First-principles data

When orthorhombic CaFeO3 (transition: Curie) is calculated with PBE force theorem, mean field, the MFA Curie temperature from force-theorem Jij is 698 K. We ran PBE with spin-orbit coupling in second variation on KRuO3 [R-3] and found that its m_orb of the most magnetic atom (PBE) is -0.024 μ_B. When TiFeBeSi [F-43m] is calculated with r2SCAN, the total magnetic moment per atom is 0.00 Bohr magnetons per atom. When Ba2TmBiO6 [C2/m] is calculated with PBE (remark: 4f moments left out), the total magnetic moment per atom is 0.00 Bohr magnetons per atom. We ran r2SCAN on Li2AgF6 [P21/c] (remark: the magnetic order is undecided) and found that its largest atom-resolved magnetic moment is 0.39 μ_B, its saturation magnetization is 0.12 T and its energy change from FM to the most stable non-FM ordering is 0.5 meV per magnetic atom. When Au7P10I [P-31m] is calculated with HSE06, the theoretical band-gap energy is 0.95 eV. We ran r2SCAN on Ca2PdCuAs2 [P-6m2] (no spin) and found that its volume is 20.9 Å³/atom. When MnReCl6 [P312] is calculated with r2SCAN, the magnetization μ_0M (r2SCAN) is 0.00 T.